DFT results

r2SCAN+U gives BaV13O18 (space group P1, no. 1) a ΔE to next VB (same spin) of 0.01 eV. r2SCAN gives K2TlTaO4 (space group Fmm2, no. 42) a hull distance of 93 meV atom⁻¹, a cohesive energy of 5.06 eV atom⁻¹, a theoretical density of 5.08 g cm⁻³ and a spin-orbit-corrected formation energy per atom of -2.155 eV atom⁻¹.